At the r2SCAN meta-GGA level, CsAg3Se2 (P-3m1, trigonal) shows a m_e* of 0.45 mₑ.